Computed values

Formula	Symmetry	Case	Functional	Remark	Result
VW2NbSi8	P4/mmm	-	LAK	-	volume 13.7 Å^3/atom
BaZnGe	P63/mmc	biaxially strained by +2.4% in the (0001) plane	r2SCAN	-	density of states N(E) averaged over approximately E_F ± 0.2 eV 0.129 states/eV per atom; energy relative to the unstrained structure 8.867 meV per atom; mean biaxial stress (tension positive) 2.173 GPa
ordered Cd2PdGa0.5Al0.5	P-6m2	-	HSE06	doubtful: it includes the strain energy of another functional's geometry	formation energy from the elements -0.43 eV atom⁻¹
ordered CdS0.25Se0.5Te0.25	Pmm2	-	MACE-MPA-0 (machine-learned potential)	-	volume 30.7 Å^3/atom